Computed values

| Formula | System | Functional | Remark | EB(Mo 3d5/2) (EF = 0, calibrated to one experimental line) [eV] | Molybdenum 3d5/2 core-electron binding energy shift (ΔCEBE) from the same level in the substrate [eV] |
|---|---|---|---|---|---|
| adsorbate-free Mo(110) | surface Mo atom (bonded to H and 10 Mo, and to C and Si of the adsorbate; 0.1 Å above the adsorbate-free surface's top heavy atom; one of 2 alike) beside the adsorbed product of the step SiMe3(NMe2) → SiMe3* + NMe2*, areal coverage of 0.89 per square nanometer | RPBE ΔSCF on r2SCAN+rVV10 geometries | its lab check passed, but had no case like this; the product may have lower forms | 227.80 | -0.10 |